ordered BaIn0.5Ga1.5O4 in R-3m | MACE-MPA-0 (machine-learned potential) (remark: doubtful: the cell and its end members may not have kept one structure) | E_mix (ref. BaIn2O4 and BaGa2O4, both Fd-3m) 2.745 meV atom⁻¹